Computed values

compound & theory & remark & result \\
\hline
O vacancy that has trapped two H in amorphous In–Ga–Zn oxide of composition In:Ga:Zn = 3:1:2 & HISS & a learned potential made the glass; not checked against measurements; in r2SCAN it would probably ionise first at some sites; a larger cell would probably lower r2SCAN's barrier at most sites & standard deviation among sites of the lowest energy barrier for two metal-bonded hydrogen atoms to combine into H2 in a single hop (charge 0) 0.24 eV \\
interstitial H in non-crystalline In-Ga oxide of metal ratio In:Ga = 1:5 & HSE06 & a learned potential made the glass; not checked against measurements; in r2SCAN it would probably ionise first at some sites & SD over sites of the lowest one-hop barrier, H moving among the metal atoms, q = -1 0.31 eV \\
H interstitial in amorphous In-Ga-Zn-O (In:Ga:Zn = 2:1:3) & DD-PBE0 & a learned potential made the glass; not checked against measurements; in r2SCAN it would probably ionise first at some sites & SD over sites of the lowest one-hop barrier, H moving among the metal atoms, q = -1 0.27 eV \\
an O vacancy holding two H in amorphous InGaZnO4 (cooled at 3 K/ps) & r2SCAN & a learned potential made the glass; not checked against measurements; in r2SCAN it would probably ionise first at some sites & SD over sites of the lowest one-hop barrier, H moving among the metal atoms, q = 0 0.29 eV; between-site standard deviation of the minimum single-jump migration energy E_m for going from two H on metal atoms to one on metal and one in an OH group at charge 0 0.39 eV; standard deviation among sites of the lowest energy barrier for two metal-bonded hydrogen atoms to combine into H2 in a single hop (charge 0) 0.14 eV \\
O vacancy that has trapped two H in amorphous In–Ga–Zn oxide of composition In:Ga:Zn = 4:2:3 & HISS & a learned potential made the glass; not checked against measurements; in r2SCAN it would probably ionise first at some sites & SD over sites of the lowest one-hop barrier, H moving among the metal atoms, q = 0 0.50 eV \\
interstitial H in non-crystalline In-Zn oxide of metal ratio In:Zn = 1:2 & HSE06 & a learned potential made the glass; not checked against measurements & inter-site standard deviation of the lowest single-step proton migration barrier between O atoms, charge +1 0.25 eV \\
one H sitting in an O vacancy of amorphous In-Ga oxide having In:Ga = 1:2 & r2SCAN & a learned potential made the glass; not checked against measurements & SD over sites of the lowest one-hop barrier, H moving among the metal atoms, q = +1 0.73 eV; standard deviation over sites of the lowest single-hop barrier, charge +1, from H on metal to a hydroxyl 0.22 eV \\
substitutional hydrogen on an oxygen site, H_O, in amorphous indium gallium zinc oxide (In:Ga:Zn = 3:1:1) & DD-PBE0 & a learned potential made the glass; not checked against measurements; in r2SCAN it would probably ionise first at some sites & standard deviation over sites of the lowest single-hop barrier, charge +1, from H on metal to a hydroxyl 0.38 eV; SD over sites of the lowest one-hop barrier, H moving among the metal atoms, q = +1 0.65 eV \\